Na2CdCl4 (Pbam, #55), (0 1 0) slab, d_slab = 11.8 Å by PBE (remark: doubtful: it includes the strain energy of another functional's geometry) → specific surface energy 0.18 J m⁻²
hcp Hf (P63/mmc), (0001) surface, 17.7 Å film by PBEsol (remark: doubtful: it includes the strain energy of another functional's geometry) → specific surface energy 1.87 J m⁻²
fcc Co, (0 0 1) slab, d_slab = 13.8 Å by PBEsol → specific surface energy 2.99 J m⁻²; vs expt.: Co (Fm-3m): mean surface energy 1.95 J/m² (solid-vapour, near melting point)
famatinite Cu3SbS4 (I-42m, #121), substitutional W on the Sb site (W_Sb), sublattice concentration 1/4 by PBEsol → substitution energy -0.52 eV
Y2ScInN4 (R3m, #160), neutral Y self-interstitial (Y_i), 32-atom supercell by PBEsol → maximum host-atom displacement 1.949 Å
V3CN2 (P-3m1, #164), neutral vanadium vacancy (Vac_V) (next to 6 N), 24-site supercell, all Δμ = 0 relative to the elemental phases by PBE → ΔE_f 1.59 eV
PdNiSi (Cm, #8) by PBEsol → unit-cell parameter a 6.304 Å, unit-cell parameter b 11.21 Å, lattice parameter c 3.188 Å
LuTe2 (P4/nmm, #129), neutral Te vacancy (V_Te) (5-fold site), 24-atom supercell by PBEsol (remark: doubtful) → near-Fermi-level density of states (DOS, window half-width ≈ 0.4 eV) 0.313 states/eV per atom
Mg3ZnO4 (R-3m, #166), (11-20) slab, d_slab = 7.5 Å by HSEsol → computed lowest direct band-gap energy E_dir 2.810 eV
Si5C4Ge (Cm, #8) by r²SCAN → near-Fermi-level density of states (DOS, window half-width ≈ 0.4 eV) 0.091 states/eV per atom
SiCO4 (P21, #4), substitutional Ga on the C site (Ga_C), sublattice concentration 1/4 by PBEsol+D3 → net μ_spin per cell 1 Bohr magnetons, largest local spin magnetic moment μ_spin 0.267 Bohr magnetons
fcc Ni, (0 0 1) slab, d_slab = 15.8 Å by PBE → average distance from each atom to its closest neighbor 2.467 Å, extent of the slab's atomic coordinates along the surface normal 13.96 Å, smallest interatomic separation 2.441 Å
Ga2AlAsSb2 (P3m1, #156), (11-20) slab, d_slab = 4.2 Å by SCAN → ionization energy 5.24 eV
HfZrTi2O8 (P2, #3) by PET-MAD-S 1.6 (machine-learned potential) → mixing enthalpy with respect to P2/c ZrTiO4 and P2/c HfTiO4 0.427 meV atom⁻¹
Janus SnSSe, 2D sheet, 2 ML by PBE+D3(BJ) (remark: doubtful) → conduction band minimum below the vacuum level 5.54 eV
chalcopyrite AgGaS2, (1 1 0) slab, d_slab = 4.0 Å by PBEsol → conduction band minimum below the vacuum level 3.78 eV
CdZn4Te5 (R3m, #160), (11-20) slab, d_slab = 4.3 Å by PET-OMAD-S (machine-learned potential) → specific surface energy 0.25 J m⁻²
HfGeO4 (I41/a), (001) surface, 5.3 Å film by PBE → conduction band minimum below the vacuum level 4.21 eV
BaZrAl4Ge4 (P2/m, #10) by PBE → computed E_g 0.00 eV
Zr2N2ClBr (R3m) by PBE+D3(BJ) → lowest optical phonon frequency at Γ (imaginary shown as negative) 96.50 cm⁻¹
PdNi (R-3m), (10-10) surface, 5.4 Å film by PBE → average distance from each atom to its closest neighbor 2.517 Å, extent of the slab's atomic coordinates along the surface normal 4.690 Å, smallest interatomic separation 2.427 Å
Ga4SeS3 (Pm, #6), neutral Ga self-interstitial (Ga_i), 32-atom supercell by PBEsol (remark: doubtful: the moment doesn't fit the electron count, so bands are partly filled on this k-mesh) → net μ_spin per cell 0.895 Bohr magnetons, largest local spin magnetic moment μ_spin 0.149 Bohr magnetons
TiO2(B) (C2/m, #12), (1 1 0) slab, d_slab = 10.7 Å by PBE → specific surface energy 0.57 J m⁻²; vs expt.: TiO2 (rutile, P42/mnm): mean surface energy 2.2 J/m² (surface enthalpy)
InGaPAs (R3m, #160), neutral As-on-In antisite defect (As_In), 28-site supercell, all Δμ = 0 relative to the elemental phases by WC (remark: doubtful: it includes the strain energy of another functional's geometry) → ΔE_f 1.78 eV